Calculated properties

PBE run on MgCd3Te4 (P3m1), neutral Te vacancy (site 2 of 4), 32-atom cell finished: average outward displacement of the defect's nearest neighbors = -0.051 Å, largest displacement magnitude among host-lattice atoms = 1.382 Å
PBE run on Hf3ZrNb2N6 (P3m1), neutral N vacancy (site 1 of 6), 36-atom cell finished: average outward displacement of the defect's nearest neighbors = 0.038 Å, largest displacement magnitude among host-lattice atoms = 0.087 Å
PBEsol run on rutile TiO2 (P42/mnm, No. 136), neutral titanium monovacancy (V_Ti), 24 atoms/cell finished: average outward displacement of the defect's nearest neighbors = 0.169 Å, largest displacement magnitude among host-lattice atoms = 0.425 Å
PBEsol run on SrZn2P2 (P-3m1, No. 164), neutral strontium monovacancy (V_Sr), 30 atoms/cell finished: average outward displacement of the defect's nearest neighbors = 0.008 Å, largest displacement magnitude among host-lattice atoms = 0.039 Å
PBEsol run on HfTiVN3 (P3m1), neutral Hf vacancy, 24-atom cell finished: average outward displacement of the defect's nearest neighbors = 0.032 Å, largest displacement magnitude among host-lattice atoms = 0.194 Å
PBE run on 2H-SiC, neutral carbon antisite on the silicon site (C_Si), 36 atoms/cell finished: average outward displacement of the defect's nearest neighbors = -0.207 Å, largest displacement magnitude among host-lattice atoms = 0.208 Å
PBEsol run on ordered SnS1.25Se0.75 (Cm, No. 8), neutral sulfur monovacancy (V_S) (site 2 of 4), 24 atoms/cell finished: average outward displacement of the defect's nearest neighbors = 0.072 Å, largest displacement magnitude among host-lattice atoms = 0.559 Å
PBE run on cubic perovskite SrHfO3, neutral strontium monovacancy (V_Sr), 40 atoms/cell finished: average outward displacement of the defect's nearest neighbors = 0.150 Å, largest displacement magnitude among host-lattice atoms = 0.150 Å
PBE run on Fe7Co (Im-3m, No. 229), neutral iron monovacancy (V_Fe) (next to 8 Fe), 32 atoms/cell finished: average outward displacement of the defect's nearest neighbors = -0.087 Å, largest displacement magnitude among host-lattice atoms = 0.087 Å
PBEsol run on PbGe3O8 (Immm), neutral Ge vacancy (site 1 of 2), 24-atom cell finished: average outward displacement of the defect's nearest neighbors = 0.128 Å, largest displacement magnitude among host-lattice atoms = 0.129 Å
PBEsol run on CdO (F-43m), neutral Cd vacancy, 32-atom cell finished: average outward displacement of the defect's nearest neighbors = 0.236 Å, largest displacement magnitude among host-lattice atoms = 0.236 Å
PBEsol run on cubic Laves phase SrPd2 (Fd-3m), neutral Sr vacancy, 24-atom cell finished: average outward displacement of the defect's nearest neighbors = -0.061 Å, largest displacement magnitude among host-lattice atoms = 0.433 Å
PBEsol run on TiNbSi4 (F222, No. 22), neutral titanium antisite on the niobium site (Ti_Nb), 36 atoms/cell finished: average outward displacement of the defect's nearest neighbors = -0.024 Å, largest displacement magnitude among host-lattice atoms = 0.044 Å
PBEsol run on ordered Hf0.75Zr0.25O2 (P-4m2, No. 115), neutral zirconium antisite on the hafnium site (Zr_Hf) (site 2 of 2), 48 atoms/cell finished: average outward displacement of the defect's nearest neighbors = 0.006 Å, largest displacement magnitude among host-lattice atoms = 0.012 Å
PBEsol run on BaSrO2 (C2/m), neutral Ba-on-Sr antisite, under -3.6% of biaxial strain in the (11-20) plane ({110} on the underlying cubic axes), 36-atom cell finished: average outward displacement of the defect's nearest neighbors = 0.086 Å, largest displacement magnitude among host-lattice atoms = 0.098 Å
PBEsol run on ordered W0.5Mo0.5Si2 (C2/m, No. 12), neutral silicon monovacancy (V_Si) (next to 3 Mo, 5 Si and 2 W), 36 atoms/cell finished: average outward displacement of the defect's nearest neighbors = -0.029 Å, largest displacement magnitude among host-lattice atoms = 0.142 Å
PBE run on Sr2Co2O5 (P4/mmm, No. 123), neutral oxygen monovacancy (V_O) (next to 2 Co), 36 atoms/cell finished: average outward displacement of the defect's nearest neighbors = 0.046 Å, largest displacement magnitude among host-lattice atoms = 0.149 Å
PBEsol run on Co2Zn11 (I-43m), neutral Zn vacancy (site 2 of 3), 26-atom cell finished: average outward displacement of the defect's nearest neighbors = -0.088 Å, largest displacement magnitude among host-lattice atoms = 0.229 Å
PBE run on ordered Al0.5In1.5O3 (R3, No. 146), neutral aluminum antisite on the indium site (Al_In) (site 2 of 3), 40 atoms/cell finished: average outward displacement of the defect's nearest neighbors = -0.176 Å, largest displacement magnitude among host-lattice atoms = 0.239 Å
PBE run on ordered LiTa0.5Nb0.5O3 (R3, No. 146), neutral oxygen monovacancy (V_O) (site 2 of 2), 40 atoms/cell finished: average outward displacement of the defect's nearest neighbors = 0.061 Å, largest displacement magnitude among host-lattice atoms = 0.145 Å
PBE run on ordered GeS0.5Te0.5 (Cm, No. 8), neutral tellurium monovacancy (V_Te), 36 atoms/cell finished: average outward displacement of the defect's nearest neighbors = -0.479 Å, largest displacement magnitude among host-lattice atoms = 0.934 Å
rev-vdW-DF2 run on Mo2S2SeTe (P3m1), neutral Se vacancy, 24-atom cell finished: average outward displacement of the defect's nearest neighbors = -0.028 Å, largest displacement magnitude among host-lattice atoms = 0.041 Å
PBEsol run on MgGa2GeN4 (I-4, No. 82), neutral magnesium antisite on the germanium site (Mg_Ge), 32 atoms/cell finished: average outward displacement of the defect's nearest neighbors = 0.156 Å, largest displacement magnitude among host-lattice atoms = 0.156 Å
PBE run on beta-Si3N4, neutral silicon monovacancy (V_Si), 28 atoms/cell finished: average outward displacement of the defect's nearest neighbors = 0.130 Å, largest displacement magnitude among host-lattice atoms = 0.188 Å
PBEsol run on Zn6SeTe5 (P3m1), neutral Te vacancy (site 1 of 5), 36-atom cell finished: average outward displacement of the defect's nearest neighbors = -0.433 Å, largest displacement magnitude among host-lattice atoms = 0.833 Å
PBEsol run on IrCu7 (P4/mmm, No. 123), neutral copper monovacancy (V_Cu) (site 2 of 4), 32 atoms/cell finished: average outward displacement of the defect's nearest neighbors = -0.033 Å, largest displacement magnitude among host-lattice atoms = 0.070 Å
r2SCAN run on chalcopyrite AgInTe2, neutral tellurium monovacancy (V_Te), 32 atoms/cell finished: average outward displacement of the defect's nearest neighbors = 0.082 Å, largest displacement magnitude among host-lattice atoms = 0.778 Å
PBEsol run on Y2Sc3N5 (R-3m, No. 166), neutral yttrium monovacancy (V_Y), 30 atoms/cell finished: average outward displacement of the defect's nearest neighbors = 0.169 Å, largest displacement magnitude among host-lattice atoms = 0.175 Å
PBEsol run on Ta3WMo3 (R3m), neutral Ta vacancy (site 1 of 3), 28-atom cell finished: average outward displacement of the defect's nearest neighbors = -0.029 Å, largest displacement magnitude among host-lattice atoms = 0.119 Å
LDA run on In3P2As (P3m1, No. 156), neutral indium monovacancy (V_In) (next to 3 As and 1 P), 24 atoms/cell finished: average outward displacement of the defect's nearest neighbors = -0.364 Å, largest displacement magnitude among host-lattice atoms = 0.379 Å
PBEsol run on wurtzite GaN (P63mc), neutral Ga vacancy, 36-atom cell finished: average outward displacement of the defect's nearest neighbors = 0.180 Å, largest displacement magnitude among host-lattice atoms = 0.220 Å
PBEsol run on AuCu2I3 (P3m1, No. 156), neutral copper monovacancy (V_Cu) (site 4 of 4), 36 atoms/cell finished: average outward displacement of the defect's nearest neighbors = -0.008 Å, largest displacement magnitude among host-lattice atoms = 0.089 Å